DFT results

CH$_3$OH* → CH$_3$* + OH* on molybdenum(321) with a preadsorbed acac layer of 1.8 acac per nm² (1.67 nm² cell, acac: acetylacetonate) was studied in RPBE//rev-vdW-DF2 (remark: the layer has a lower arrangement that the search missed; the program warned about an electronic state; the clean surface's cell may differ in width), where its transition-state energy relative to that on the clean surface, both referenced to the gas phase equals 0.12 eV.